Computed values

monoclinic YSnF7 (space group P2_1/c) by r²SCAN => per-axis rms displacement of Y atoms from equilibrium at 0 K 0.035 angstrom, per-axis rms displacement of Sn atoms from equilibrium at 0 K 0.032 angstrom, per-axis rms displacement of F atoms from equilibrium at 0 K 0.066 angstrom